First-principles data

Q: What does r2SCAN+D3(BJ)-ATM give for MgCd3S2Se2 (No. 160)?
A: The hole mass (harmonic mean over directions) is 0.384 m_e.

Task: estimate the r2SCAN+D3(BJ)-ATM result for MgB2SeS3 (No. 8).
Answer: hole mass (harmonic mean over directions) 0.591 m_e

Q: What does r2SCAN+D3(BJ)-ATM give for SrLuAgSe3 (No. 63)?
A: The hole mass (harmonic mean over directions) is 0.439 m_e.

Task: estimate the DFT-LDA result for Bi3SbO2Te4 (Cm).
Answer: hole mass (harmonic mean over directions) 0.500 m_e